Simulation summary

HfSn2S2Se4 (space group Cm) / r2SCAN+D3(BJ) (remark: doubtful: it includes the strain energy of another functional's geometry) / heat of formation -0.85 eV/atom